First-principles data

Ge$_2$HfO$_8$Pb [C2/m] by DFT-PBEsol (remark: doubtful) -> one-third of the trace of the high-frequency dielectric tensor 5.521, lattice thermal conductivity at 300 K, averaged over x, y and z 11.95 W/(m·K), average lattice thermal conductivity of the isotopically pure crystal at 300 K 12.03 W/(m·K), long-wavelength refractive index n$_∞$ averaged over polarisation directions 2.350
BaCa$_2$O$_5$Sr$_2$ [C2/m] by HISS+SOC -> computed direct band gap 5.249 eV
MgOSc$_3$ [Pm$\bar{3}$m], +3% shear, axes [110] and [001] by SevenNet-l3i5 (machine-learned potential) -> lowest zone-centre optic mode frequency (negative when imaginary) 58.64 cm-1
Cd$_2$MgSTe$_2$ [P3m1] by DFT (r2SCAN) -> formation energy -0.83 eV/atom
zinc-blende GeSi, ε_[110] = +2.25%, uniaxial by DD-r²SCANH -> computed band gap 0.88 eV [measured: Si0.5Ge0.5 (alloy, amorphous): optical gap 1.45 eV (film, hydrogenated a-Si,Ge:H, about 50 at.% Ge, glow discharge, Tauc plot)]
Ag3TaSe2Te2 [Cmm2] by PET-MAD-S 1.6 (machine-learned potential) -> volume per atom 32.0 Å3/atom
C$_2$Cr$_2$Sr [I4/mmm], +1% equibiaxial strain in (001) by DFT (r2SCAN) -> lowest zone-centre optic mode frequency (negative when imaginary) 73.60 cm-1
CaCu2Ag2 [I4/mmm] by MS2 -> computed band gap 0.00 eV
K$_2$Li$_2$O$_4$Pt [C2/m] by MACE-MPA-0 (machine-learned potential) -> volume per atom 12.7 Å3/atom
LaMgNi$_2$P$_2$ [P$\bar{3}$m1], (11$\bar{2}$0) biaxial strain, ε$_∥$ = -1.5%, ε$_⊥$ = 0 by DFT (r2SCAN) (remark: without LO-TO splitting) -> highest-frequency Γ mode without LO–TO splitting 338 cm-1
cubic N$_4$Zr$_3$, +1% equibiaxial strain in (001) by hybrid DFT (HSE06) (remark: without LO-TO splitting) -> highest-frequency Γ mode without LO–TO splitting 684 cm-1
Mo$_5$Ta [Cmmm], at 15 gigapascals by DFT (r2SCAN) -> volume per atom 15.2 Å3/atom
CoIrGe2 [Pmn21], +2% uniaxial strain along [010], other dimensions held by MS-PBEl -> density of states within about 0.2 eV of the Fermi energy 0.683 states/eV per atom
Cd2SnGeBr8 [P-1] by vdW-DF2 (remark: doubtful) -> reciprocal of the direction-averaged inverse hole effective mass 1.407 m_0
Al$_3$CuNiRu [Amm2] by DFT-PBEsol -> volume per atom 13.0 Å3/atom
tetragonal perovskite O$_3$RuSr [I4/mcm], -1% equibiaxial strain in (110) by PET-OMat-S (machine-learned potential) (remark: without LO-TO splitting) -> highest-frequency Γ mode without LO–TO splitting 656 cm-1
Ge$_4$Sn [Imma], +2.4% equibiaxial strain in (100) by PET-OMat-S (machine-learned potential) (remark: without LO-TO splitting) -> highest-frequency Γ mode without LO–TO splitting 252 cm-1
NbTi$_3$Zn$_2$ [P4/mmm] by BEEF-vdW -> formation energy -0.11 eV/atom
CaCd$_2$Cs$_2$Te$_4$ [C2/m] by DFT (r2SCAN) -> ε(0) 10.6
AsFLaPt [P4/nmm] by hybrid DFT (HSE06) -> computed band gap 0.00 eV
Ba$_3$O$_9$W$_2$ [R$\bar{3}$m] by DFT (r2SCAN) -> formation energy -2.92 eV/atom
Cs2KCuF6 [Fm-3m], -2.4% biaxial strain in the (111) plane by HSE12 (remark: without LO-TO splitting) -> highest-frequency Γ mode without LO–TO splitting 517 cm-1
CuHf [P4/nmm] by DFT-PBEsol -> lowest zone-centre optic mode frequency (negative when imaginary) 122.3 cm-1
Ba$_2$F$_6$Mg [I4/mmm], (001) biaxial strain, ε$_∥$ = +1.5%, ε$_⊥$ = 0 by DFT (r2SCAN) -> lowest zone-centre optic mode frequency (negative when imaginary) 74.34 cm-1, one-third of the trace of the high-frequency dielectric tensor 2.372, long-wavelength refractive index n$_∞$ averaged over polarisation directions 1.540, optical birefringence (extraordinary minus ordinary) -0.012